Computed values

Rb₂MnCl₄ (space group I4/mmm) by r²SCAN+U -> calculated bandgap energy 4.66 eV
Cs2OsO4Cl2 (space group R3m) by DD-r²SCANH with spin-orbit coupling -> calculated bandgap energy 4.31 eV